According to PBE, WCoP in Pnma has a density of 12.41 g/cm³, an energy above competing phases of -24 meV/atom, a cohesive energy of 6.08 eV/atom and a states at Fermi level of 0.43 per eV per atom. At the r2SCAN+U level, LiMnSiO4 in Cmcm shows a magnetic moment of 0.0 μB per atom. At the PBE level, La2NCl3 in Ibam shows a density of 4.39 g/cm³, an energy above competing phases of -83 meV/atom and a cohesive energy of 5.25 eV/atom. According to r2SCAN+rVV10, GeTa4Te4 in Ibam has a volume of 27 Å³ per atom. At the r2SCAN level, VFe2Ir3 in C2/m shows a largest atomic moment of 3.14 μB, a magnetisation of 0.43 T, a size of the spin polarisation at Fermi level of 26 % and a lead of parallel spins over the best other order of -40 meV per magnetic atom. According to r2SCAN, ordered Mg0.25Zn0.75Rh in P4/mmm has a calculated band gap of 0.0 eV. According to r2SCAN, Rb2MgPb in Cmcm has a density of 3.77 g/cm³ and a cohesive energy of 1.73 eV/atom. At the r2SCAN+D4 level, PI4Cl3 in P-1 shows a volume of 39 Å³ per atom.